{"compound": "NH4At", "space_group": "P-43m, no. 215", "system": "(1 1 0) facet, d_slab = 9.2 Å", "method": "PBEsol", "surface energy σ [J m-2]": 0.1}
{"compound": "LaYRh2Ge4", "space_group": "C2/m, no. 12", "system": "point defect Sn_Ge (site 2 of 3), on 1 of 16 sublattice sites", "method": "HSE06", "substitutional energy [eV]": 0.5}